Calculated properties

When n-type carriers in Ba₂Si (Pnma) is calculated with r2SCAN+SOC (remark: The undoped crystal's own electrons and holes change the coefficient by 10 μV/K or more up to 10¹⁸ per cm³ at 300 K, up to 10¹⁹ at 600 K and up to 10²⁰ at 900 K, and the second set's often at heavier doping and lower temperature too. Those values hang on the gap, and on giving electrons and holes the same relaxation time. r2SCAN usually makes a gap too narrow. HSE06 gives these bands a gap of 0.32 eV), the Seebeck coefficient at 900 K (doping 1e+18 per cm³) is -36 μV/K.
We ran HSE06 with a spin-orbit shift on the 2D heterostructure MoTe₂/BiBrTe and found that its theoretical lower sheet's gap is 1.226 eV and its theoretical upper sheet's gap is 1.367 eV.
We ran r²SCAN on FrFe₂Cl₈ (C2/m) and found that its Neel temperature is 89 K and its slowest magnon speed is 1.3 km/s.
We ran r²SCAN on LaAu2 (P6/mmm) and found that its field gradient Vzz (Au) is 35.6 ×10²¹ V/m² and its field gradient's asymmetry (Au) is 0.00.